PBEsol predicts that iridium palladium nickel germanide (Ir2PdNiGe4) (space group Pm, No. 6) has a mean interatomic distance between germanium and its 8 nearest neighbouring atoms of 2.615 Å.
r2SCAN predicts that PtPd3Si2Ge2 (space group Cmc21) has a mean interatomic distance between germanium and its 8 nearest neighbouring atoms of 2.642 Å.